* VHf5C2N4 (No. 156), neutral N on the C site (N_C) (next to 3 Hf and 3 V), 48-atom supercell: r2SCAN (remark: doubtful) spin polarisation near the Fermi level -0.22 %, net spin moment of the cell 1.141 μB, largest spin moment on one atom 1.457 μB